Calculated properties

WC gives LaBiAl2O6 [P4/mmm] (remark: doubtful) a hole mass (harmonic mean over directions) of 1.209 m_e.